First-principles data

Q: What does DFT (PBEsol) give for YTaO₄ (yttrium orthotantalate) in P2₁ (+1% biaxial strain parallel to (001))?
A: The electron effective mass is 1.34 m0.

Q: What does PBE+D3(BJ) give for WMo₃Se₈ in P6̄m2 (applied [0001]–[112̄0] shear of +4.5%)?
A: The mean distance to the closest neighbouring atom is 2.525 Å, the minimum first-shell coordination distance d_min of Mo is 2.523 Å and the first-shell Mo bond distance (max.) is 2.529 Å.

Q: What does SevenNet-0 (machine-learned potential) give for TaNbC₂ in P6̄m2?
A: The E_f is -0.39 eV atom⁻¹.

Task: estimate the DFT (PBEsol) result for InGaZnO4 in R3m (-3% uniaxial strain along [11-20]).
Answer: strain-induced change in total energy 5.554 meV per atom and axial stress under uniaxial loading (tensile positive) -5.004 GPa

Task: estimate the DFT-LDA result for wurtzite zinc monosulfide in P6₃mc (wurtzite input cell) (remark: doubtful: it includes the strain energy of another functional's geometry).
Answer: relative energy E_rel vs. the P63mc (form 1) polymorph 3.07 meV per atom

Q: What does DFT (PBEsol) give for ScPtCdAl in F4̄3m?
A: The DOS within ~0.2 eV of E_F is 0.457 states/eV per atom and the average v_F is 4.999 10⁵ m/s.

Q: What does PBE+D3(BJ) give for TaVO5 in P21/m (remark: doubtful)?
A: The electron effective mass is 1.66 m0.

Task: estimate the DFT (PBE) result for CoNiCu in P3m1 (+1.5% biaxial strain parallel to (101̄0)).
Answer: magnetic moment per atom 0.70 Bohr magnetons per atom

Task: estimate the revPBE result for InAl₇N₈ in P3m1 (-1% biaxial strain parallel to (101̄0)).
Answer: calculated VBM–CBM gap 1.67 eV

Task: estimate the r2SCAN+D3(BJ) result for alpha-beryllium dichloride in Ibam (remark: without LO-TO splitting).
Answer: top zone-centre optical mode 693 cm⁻¹

Task: estimate the DFT (PBEsol) result for Co₃PdMn₃ in R3.
Answer: V/N 10.8 Å3/atom

Q: What does r2SCAN meta-GGA give for FeB₂N₃ in R32?
A: The magnetic moment per atom is 0.33 Bohr magnetons per atom.

Task: estimate the DFT (PBE) result for CoNi2Si2 in I4/mmm (at 3 GPa).
Answer: magnetic moment per atom 0.13 Bohr magnetons per atom

Task: estimate the DFT (PBE) result for YLuSi2O7 in C2.
Answer: V/N 13.1 Å3/atom

Q: What does PBE+D3(BJ) give for Hf₂ZrSe₆ in P3̄m1 (+1.2% biaxial strain parallel to (0001))?
A: The unit-cell parameter a is 3.767 Å, the lattice parameter c is 18.11 Å, the D_calc is 6.880 g/cm³, the mean distance to the closest neighbouring atom is 2.682 Å, the minimum first-shell coordination distance d_min of Hf is 2.677 Å and the first-shell Hf bond distance (max.) is 2.677 Å.

Task: estimate the LAK result for BaSrHf2O6 in P4/mmm (remark: doubtful).
Answer: directionally averaged hole effective mass (harmonic mean) 1.292 m0